{"compound": "Ag4Mg5Tl", "space_group": "P4/mmm", "system": "+3% biaxial strain in the (001) plane", "method": "PET-OMat-S (machine-learned potential)", "cell volume per atom [Å3/atom]": 20}